Crystal	Space group	System	Functional	Remark	Reciprocal of the direction-averaged inverse hole effective mass [m₀]
F	I-43m	-	r²SCAN+D3(BJ)	doubtful	5.407
AsGaO3	P4mm	-	vdW-DF	-	1.043
ordered SnSe0.5Te0.5	-	2D sheet	LAK	doubtful: it relaxed to a cell whose proportions differ from the given one's by over 8%	0.718
Ag2S3SnTeZn	Cm	-	r2SCAN meta-GGA	doubtful	0.256